Calculated properties

crystal; symmetry; experiment; method; result
Sr2RhIrSi2; P-4m2; -; r2SCAN+rVV10; "occupation n_4d per Rh atom 8.5; Rh 4d-band center vs. EF (occupied states) -3.28 eV; occupation n_5d per Ir atom 8.2; Ir 5d-band center vs. EF (occupied states) -3.51 eV; occupation n_3p per Si atom 3.1; Si 3p-band center vs. EF (occupied states) -3.33 eV"
BaUP2S8; P42/mbc; -; r2SCAN+rVV10; "modulus of the U atomic spin moment with SO coupling 1.79 Bohr magnetons; net spin magnetisation including spin-orbit coupling 1.88 μB per formula unit"
monoclinic Bi2BaSb; C2/m; -; r2SCAN+rVV10; "occupation n_5p per Ba atom 6.0; Ba 5p-band center vs. EF (occupied states) -14.01 eV; occupation n_6s per Bi atom 1.9; Bi 6s-band center vs. EF (occupied states) -10.89 eV; occupation n_6p per Bi atom 3.4; Bi 6p-band center vs. EF (occupied states) -2.55 eV"
monoclinic C16H16N2; P21/c; -; r2SCAN+rVV10; "mh* at 5° from [101] 1.6 m₀; mh* (∥ b) 3.3 m₀; mh* at 15° from [10−1] 19 m₀"
orthorhombic GaAu6Ag5; Immm; -; r2SCAN; "imaginary part of the interband dielectric function at 0.5 eV 87; imaginary part of the interband dielectric function at 0.75 eV 34; imaginary part of the interband dielectric function at 1 eV 20; imaginary part of the interband dielectric function at 1.25 eV 11; imaginary part of the interband dielectric function at 1.5 eV 7.1; imaginary part of the interband dielectric function at 2 eV 4.4"
NbMnGe; P-62m; -; r2SCAN; "average Bader volume per Nb atom 15.5 Å3; average Bader volume per Mn atom 12.4 Å3; average Bader volume per Ge atom 18.2 Å3"
tetragonal Pd6TaTe; P4/mmm; -; r2SCAN; "shortest Pd–Pd distance 2.73 Å; Ta–Pd nearest-neighbor distance 2.73 Å; Pd–Te nearest-neighbor distance 2.81 Å"
orthorhombic Al9Au2Ba3; Immm; -; r2SCAN; "Au–Al nearest-neighbor distance 2.60 Å; shortest Al–Al distance 2.65 Å; Ba–Al nearest-neighbor distance 3.42 Å; shortest Ba–Ba distance 3.82 Å"
VSb3(PO4)4; Pm; -; r2SCAN+U shifted to the HSE06 gap; "refractive index at 589 nm for light polarized at 33° to a 1.85; refractive index n for 589 nm light polarised at 40° to the c axis 1.93; refractive index along the b axis at 589 nm 1.96"
monoclinic In2Ag2Te3S; C2; -; r2SCAN+rVV10; "hole effective mass at 9 degrees from the crystallographic a direction 0.26 m₀; mh* (∥ b) 0.76 m₀; mh at 9° to the (001) plane normal 1.1 m₀"
orthorhombic CoTiGe; Pnma; -; r2SCAN; magnetic moment 0.3 Bohr magnetons per atom
Fe4CoGe2; R-3m; -; r2SCAN; magnetic moment 1.6 Bohr magnetons per atom
LaMn6Ga2Sn4; P6/mmm; -; r2SCAN; density of states at the Fermi energy including spin-orbit interaction 0.43 per eV per atom
rhombohedral Pd8SrBa3; R3m; -; r2SCAN; "shortest Pd–Pd distance 2.79 Å; Sr–Pd nearest-neighbor distance 3.27 Å; Ba–Pd nearest-neighbor distance 3.28 Å"
triclinic Mo2NpLi2O10; P-1; -; r2SCAN; "electron effective mass along b 1.8 m₀; electron effective mass along a direction 15° from [10−1] 49 m₀"
EuMgPb; Pnma; -; r2SCAN; "saturation magnetization 0.94 T; spin polarization at the Fermi level 86 %"
rhombohedral Zn2AuMg4Ba; R-3m; -; r2SCAN; "reflectance (λ = 450 nm) 73 %; reflectance (λ = 550 nm) 74 %; reflectance (λ = 633 nm) 68 %; reflectance (λ = 650 nm) 67 %"
monoclinic Rb4H2BrCl; P2/m; -; r2SCAN+rVV10; "mh* (∥ b) 7.2 m₀; hole effective mass at 6 degrees from the crystallographic a direction 16 m₀"
tetragonal Mg6ScY; P4/mmm; -; r2SCAN; formation energy 0.0 eV atom⁻¹
α-Ni2P2O7; -; Ni2P2O7 (β, C2/m): density 4.1698 g/cm³ (single crystal, 853 K, X-ray density, high-temperature Weissenberg X-ray); r2SCAN+U; "shear modulus G 66.6 GPa; Young modulus 172 GPa; Poisson ratio (ν) 0.29; crystallographic density Dx 4.09 g/cm³; incompressibility K 135 GPa; universal elastic anisotropy index 0.47"
La2Mo2C3; C2/m; -; r2SCAN; "volume-normalised absorption cross-section of a small spherical particle in water over 400–700 nm 17 μm²/μm³; volume-normalised absorption cross-section of a small spherical particle in water over 700–1350 nm 5.5 μm²/μm³"
monoclinic GaBa2Sb2; C2/m; -; r2SCAN+rVV10; "Ga–Sb nearest-neighbor distance 2.65 Å; Ba–Ga nearest-neighbor distance 3.37 Å; Ba–Sb nearest-neighbor distance 3.54 Å"
monoclinic MoTl2O4; C2; -; r2SCAN; "Mo–O nearest-neighbor distance 1.77 Å; Tl–O nearest-neighbor distance 2.53 Å"
CsIn2MoF8; P-1; -; HSE06; max. abs. magnetic moment per Mo atom (within atomic spheres) 1.75 Bohr magnetons
rhombohedral Na2HfO6H6; R-3; -; r2SCAN+rVV10; "valence-band hole effective mass within the ab plane 9.3 m₀; m*h,∥c 9.5 m₀"
Ni3Zn2Al8; Cmmm; -; r2SCAN; "average Bader volume per Ni atom 23.1 Å3; average Bader volume per Zn atom 26.1 Å3; average Bader volume per Al atom 9.0 Å3"
monoclinic GaPtSr2N; P21/m; -; r2SCAN; "reflectance dip wavelength 550 nm; reflectivity at the dip 25 %"
trigonal Zn2Ni3Ti; P-3m1; -; r2SCAN; cell volume per atom 12 Å³ per atom
monoclinic C8H6CdClN3O3S; P21; -; r2SCAN; r2SCAN band gap before spin-orbit correction 4.33 eV
orthorhombic Sn5Rh3Ba2; Ibam; -; r2SCAN; bulk resistivity times mean free path along the axis where the product is largest 35.6 ×10⁻¹⁶ Ω m²
Cs2SbI5; I4mm; -; HSE06; "calculated lowest direct bandgap 2.90 eV; calculated Eg^SOC 2.46 eV; calculated minimum direct band gap with spin-orbit coupling 2.68 eV"
monoclinic CrCa2N3; C2/c; -; r2SCAN; "band gap pressure coefficient -10.0 meV/GPa; calculated ∂Eg/∂(ln V) 0.97 eV; calculated rate of change of the minimum vertical gap with the natural logarithm of volume 1.08 eV; d ln M/d ln V 0.63; incompressibility K 96.8 GPa"